| crystal | functional | result |
|---|---|---|
| the gas-phase addition OsO4 + HF → OsO3(OH)F | ωB97X-D3(BJ) | entropy change from separated reactants to the transition state on the singlet potential energy surface at 298 K and 1 bar -130.2 J/(mol K); ZPE(TS) − ΣZPE(isolated reactants) for the singlet path 1.2 kJ/mol |
| gas-phase conversion of TaCl<sub>5</sub> to Ta(PH<sub>2</sub>)Cl<sub>4</sub> via protonolysis by PH<sub>3</sub> with release of HCl | ωB97X-D3(BJ) | entropy change from separated reactants to the transition state on the singlet potential energy surface at 298 K and 1 bar -148.3 J/(mol K); ZPE(TS) − ΣZPE(isolated reactants) for the singlet path -1.2 kJ/mol |
| gas-phase abstraction Co(EtCp)2 + OH → Co(cyclo[C(CHCH3)CHCHCHCH])(EtCp) + H2O | ωB97X-D3(BJ) | entropy change from separated reactants to the triplet-path TS at 298 K and 1 bar -131.2 J/(mol K); change in zero-point energy on going from the free reactants to the triplet transition state -5.2 kJ/mol |
| gas-phase conversion of Ti(CH<sub>3</sub>)Cl<sub>3</sub> to Ti(CH<sub>3</sub>O)(CH<sub>3</sub>)Cl<sub>2</sub> via protonolysis by CH<sub>3</sub>OH with release of HCl | ωB97X-D3(BJ) | entropy change from separated reactants to the transition state on the singlet potential energy surface at 298 K and 1 bar -153.4 J/(mol K); ZPE(TS) − ΣZPE(isolated reactants) for the singlet path -9.4 kJ/mol |